Q: What does r2SCAN give for Li2InAlSe4 (No. 82)?
A: The formation enthalpy is -1.16 eV/atom.

Q: What does PBEsol give for Cd2As2O7 (No. 15)?
A: The formation enthalpy is -1.28 eV/atom.

Q: What does PBEsol give for OsInO4 (No. 14)?
A: The formation enthalpy is -1.25 eV/atom.

Q: What does PBEsol give for CaPt3Cu2 (No. 191)?
A: The formation enthalpy is -0.47 eV/atom.

Q: What does optB88-vdW give for ordered Sn0.75Ge0.25O2 (No. 71)?
A: The formation enthalpy is -1.84 eV/atom.

Task: estimate the HSE06 result for chalcopyrite CdSiAs2 (No. 122) (remark: doubtful: it includes the strain energy of another functional's geometry).
Answer: formation enthalpy -0.21 eV/atom
In the lab, it shows a formation enthalpy of -74.5 kJ/mol.

Q: What does LDA give for WP2 (C2/m)?
A: The formation enthalpy is -0.50 eV/atom.

Q: What does AM05 give for PtPdNi4 (F-43m)?
A: The formation enthalpy is 0.03 eV/atom.

Task: estimate the HSE06 result for Zr4O (No. 221) (remark: doubtful: it includes the strain energy of another functional's geometry).
Answer: formation enthalpy -1.13 eV/atom

Q: What does PBEsol give for MoPt3 (No. 123)?
A: The formation enthalpy is -0.29 eV/atom.

Task: estimate the LDA result for Ru4NiAu (No. 123).
Answer: formation enthalpy 0.19 eV/atom

Task: estimate the optB86b-vdW result for HfTa2Zr3N6 (No. 187).
Answer: formation enthalpy -1.70 eV/atom